First-principles data

Task: estimate the r²SCAN ΔSCF on r²SCAN+rVV10 geometries result for a C atom (in CH3; bonded to 3 H, and to Al of the surface; one of 2 alike) of reacted GaMe3 (split into CH3Ga (on O) and 2 × CH3 (on Al)) on Al₂O₃(0001) (α phase, clean surface) (coverage 0.73 per nm²) (remark: its lab check passed, but had no case like this; other products may be lower).
Answer: EB(C 1s) (adsorbate-free surface E_vac = 0, calibrated to one experimental line) 287.83 eV

Task: estimate the PBEsol ΔSCF on r²SCAN+rVV10 geometries result for a C atom (bonded to 3 H and C; 3.7 Å above the adsorbate-free surface's top heavy atom) of intact adsorbed Ru(EtCp)2 on O-covered Ir(111) (0.25 ML, fcc sites, 2×2) (coverage 0.98 per nm²) (remark: its lab check passed, but had no case like this; partly dissociated, with a bond stretched by over 18%; the hole is probably overscreened in this small cell).
Answer: C 1s binding energy (referenced to the Fermi level, calibrated to one measured line) 285.33 eV

Q: What does RPBE ΔSCF on r²SCAN+rVV10 geometries give for a C atom (bonded to H, 2 C and Ru; one of 4 alike) of intact adsorbed tricarbonyl(1,3-cyclohexadiene)ruthenium on Mo(110) with half a monolayer of O adsorbed at three-fold hollows in a (2×1) pattern (coverage 0.89 per nm²) (remark: its lab check passed, but had no case like this; at best metastable, as a reacted form is lower)?
A: The C 1s binding energy (referenced to the Fermi level, calibrated to one measured line) is 284.51 eV.

Task: estimate the HSE06 ΔSCF on r²SCAN+rVV10 geometries result for a C atom (bonded to 3 H and C) of intact adsorbed BuPO3H2 on hydroxylated monoclinic HfO2(-111), with 2.3 terminal OH and 2.3 bridging OH per nm² (coverage 0.76 per nm²) (remark: its lab check passed, but had no case like this; at best metastable, as a reacted form is lower).
Answer: EB(C 1s) (adsorbate-free surface E_vac = 0, calibrated to one experimental line) 289.72 eV

Task: estimate the PBEsol ΔSCF on r²SCAN+rVV10 geometries result for a C atom (in C2H7N, which has no bond to the surface; bonded to 3 H and N; one of 2 alike) of reacted Sn(NMe2)4 (split into C6H18N3Sn (on Ru) and C2H7N (with H from the slab, with no bond to the surface)) on Ru(0001), with a full layer of H in fcc hollows (coverage 0.99 per nm²) (remark: its lab check passed, but had no case like this; other products may be lower; a charge-transfer final state, so the main line may lie higher).
Answer: C 1s binding energy (referenced to the Fermi level, calibrated to one measured line) 285.34 eV

Task: estimate the PBEsol ΔSCF on r²SCAN+rVV10 geometries result for a C atom (bonded to 2 H, O and C; one of 2 alike) of gaseous diethoxy(methyl)silane (SiHMe(OEt)2) (isolated molecule).
Answer: C 1s CEBE (vs. vacuum, calibrated to one measured line) 292.13 eV and C 1s BE shift from C with 4 bonded H neighbors in CH₄ vapor 1.29 eV

Q: What does HSE06 ΔSCF on r²SCAN+rVV10 geometries give for a C atom (in C2H4O; bonded to 3 H and C) of reacted MeCHO (turned into C2H5O2 (with OH from the slab, on Si)) on OH-terminated α-cristobalite SiO₂(101) bearing 4.9 single Si–OH groups per square nanometer (coverage 0.61 per nm²) (remark: its lab check passed, but had no case like this; other products may be lower)?
A: The EB(C 1s) (adsorbate-free surface E_vac = 0, calibrated to one experimental line) is 290.61 eV.

Task: estimate the PBEsol ΔSCF on r²SCAN+rVV10 geometries result for a C atom (bonded to H, O and 2 C) of intact adsorbed AlMe2(OiPr) on bare (110) face of RuAl (coverage 1.00 per nm²) (remark: its lab check passed, but had no case like this; at best metastable, as a reacted form is lower).
Answer: C 1s binding energy (referenced to the Fermi level, calibrated to one measured line) 286.62 eV

Task: estimate the HSE06 ΔSCF on r²SCAN+rVV10 geometries result for a C atom (bonded to O and 2 C, and to Si of the surface) of intact adsorbed acetone on pristine p(2×2)-reconstructed Si(100) with buckled dimers (coverage 0.85 per nm²).
Answer: EB(C 1s) (adsorbate-free surface E_vac = 0, calibrated to one experimental line) 290.51 eV

Task: estimate the PBEsol ΔSCF on r²SCAN+rVV10 geometries result for a C atom (in C5H5Mg; bonded to H, 2 C and Mg; one of 5 alike) of reacted MgCp2 (split into C5H5Mg (on Ni) and C5H5 (on Ni and Si)) on clean NiSi(010) surface (indexed in Pnma with b as the shortest axis) (coverage 0.89 per nm²) (remark: its lab check passed, but had no case like this; the thin slab distorts; the surface is metastable, as it has a lower form; other products may be lower; a charge-transfer final state, so the main line may lie higher).
Answer: C 1s binding energy (referenced to the Fermi level, calibrated to one measured line) 284.51 eV

Task: estimate the r²SCAN ΔSCF on r²SCAN+rVV10 geometries result for a C atom (in C4H13AlN; bonded to 2 H, N and C) of reacted AlH3(NEtMe2) (split into C4H13AlN (on Cu) and H (on Cu)) on clean Cu(111) (coverage 1.14 per nm²) (remark: its lab check passed, but had no case like this; other products may be lower; the hole is probably overscreened in this small cell).
Answer: C 1s binding energy (referenced to the Fermi level, calibrated to one measured line) 286.40 eV

Task: estimate the RPBE ΔSCF on r²SCAN+rVV10 geometries result for a C atom (bonded to F and 2 C; one of 2 alike) of intact adsorbed hexafluorobutadiene on uncovered (111) face of CoSi₂ with a terminal silicon–cobalt–silicon trilayer (coverage 0.91 per nm²) (remark: its lab check passed, but had no case like this; at best metastable, as a reacted form is lower).
Answer: C 1s binding energy (referenced to the Fermi level, calibrated to one measured line) 286.07 eV

Q: What does RPBE ΔSCF on r²SCAN+rVV10 geometries give for a C atom (in CO; bonded to O, and to Ti of the surface) of reacted CoCp(CO)2 (split into C5H5Co (on Si and Ti), CO (on Ti) and CO (on Si and Ti)) on clean C54-TiSi₂(001) (coverage 0.64 per nm²) (remark: its lab check passed, but had no case like this; the thin slab distorts; the surface is metastable, as it has a lower form; other products may be lower)?
A: The C 1s binding energy (referenced to the Fermi level, calibrated to one measured line) is 285.22 eV.

Q: What does RPBE ΔSCF on r²SCAN+rVV10 geometries give for a C atom (bonded to 3 H and Si; one of 3 alike) of intact adsorbed SiHMe3 on bare TiN(100) (coverage 0.86 per nm²) (remark: its lab check passed, but had no case like this; the hole is probably overscreened in this small cell)?
A: The C 1s binding energy (referenced to the Fermi level, calibrated to one measured line) is 285.61 eV.

Q: What does PBEsol ΔSCF on r²SCAN+rVV10 geometries give for a C atom (in C6H18HfN3; bonded to 3 H and N; one of 6 alike) of the adsorbed product of the step N-H* + HfCp(NMe2)3 → N-Hf(NMe2)3* + CpH on (0001) face of beta-Si₃N₄ bearing 6.0 NH₂ and 6.0 NH species per square nanometre (coverage 0.67 per nm²) (remark: its lab check passed, but had no case like this; the product may have lower forms)?
A: The EB(C 1s) (adsorbate-free surface E_vac = 0, calibrated to one experimental line) is 289.21 eV.

Q: What does r²SCAN ΔSCF on r²SCAN+rVV10 geometries give for a C atom (in C5H8InO3; bonded to 3 H and C; one of 2 alike) of the adsorbed product of the step O-In(acac)2* + H2O → O-In(OH)(acac)* + Hacac (earlier: In(acac)3 binds at O-H and loses acac as Hacac) on amorphous InGaZnO₄ bearing 6.9 OH groups per square nanometer (coverage 0.86 per nm²) (remark: its lab check passed, but had no case like this; one small patch, and a learned potential made the glass; the surface is metastable, as it has a lower form; the product may have lower forms)?
A: The EB(C 1s) (adsorbate-free surface E_vac = 0, calibrated to one experimental line) is 289.73 eV.

Task: estimate the RPBE ΔSCF on r²SCAN+rVV10 geometries result for a C atom (in C5O5W; bonded to O and W; one of 3 alike) of reacted W(CO)6 (split into C5O5W (on W) and CO (on W)) on clean W(110) (coverage 0.88 per nm²) (remark: its lab check passed, but had no case like this; other products may be lower).
Answer: C 1s binding energy (referenced to the Fermi level, calibrated to one measured line) 285.77 eV

Q: What does HSE06 ΔSCF on r²SCAN+rVV10 geometries give for a C atom (bonded to 3 H and O; one of 3 alike) of gaseous trimethoxoaluminium (Al(OMe)3) (isolated molecule) (remark: its lab check passed, but lacked some of these elements)?
A: The C 1s CEBE (vs. vacuum, calibrated to one measured line) is 292.21 eV and the C 1s BE shift from C with 4 bonded H neighbors in CH₄ vapor is 1.37 eV.

Task: estimate the r²SCAN ΔSCF on r²SCAN+rVV10 geometries result for a C atom (bonded to 2 H and 2 C; C-C 1.52 Å) of intact adsorbed BuSH on clean Rh(111) (coverage 1.01 per nm²) (remark: its lab check passed, but had no case like this; at best metastable, as a reacted form is lower).
Answer: C 1s binding energy (referenced to the Fermi level, calibrated to one measured line) 284.61 eV